DFT results

At the r²SCAN level, Pd on Cu's site in amorphous Cu50Zr50 (mean over sites) (remark: not checked against measurements; a learned potential made the glass; sites were chosen for an easy hop of the host's atom) shows an E<sub>b</sub>(solute–V_Cu), neighbouring pair, positive for attraction of 0.14 eV.